Simulation summary

## ScMoO4 (space group Pbcn)
r²SCAN+U results
one-dimensional r.m.s. amplitude of vibration of scandium atoms at 0 K: 0.043 angstrom
one-dimensional r.m.s. amplitude of vibration of molybdenum atoms at 0 K: 0.031 angstrom
one-dimensional r.m.s. amplitude of vibration of oxygen atoms at 0 K: 0.055 angstrom

## KPO2NH (space group R-3)
DFT-r2SCAN results
formation enthalpy: -1.69 eV/atom

## AgAlGeSe4 (space group I-4)
r²SCAN+rVV10 results
remark: without LO-TO splitting
maximum zone-center phonon frequency (no LO-TO splitting): 365 cm-1

## ScInTe3 (space group Cmc2_1), at 600 K
r²SCAN+rVV10 results
phonon frequency at which cumulative κ_lat reaches 50% of the total: 27 cm-1
phonon frequency at which cumulative κ_lat reaches 90% of the total: 63 cm-1